First-principles data

Crystal, Theory, Remark, Rate per path of hopping in the easiest direction (25 °C) [s⁻¹], Rate per path of hopping in the easiest direction (100 °C) [s⁻¹], Rate per path of hopping in the easiest direction (250 °C) [s⁻¹], Rate per path of hopping in the easiest direction (400 °C) [s⁻¹]
a single Cu adatom on Cu(111) with a quarter monolayer of Cl, transition-state theory on RPBE with r²SCAN+rVV10's prefactor, not checked against measurements; the added element's arrangement is assumed, 1.7e+06, 3.2e+07, 9.3e+08, 6.1e+09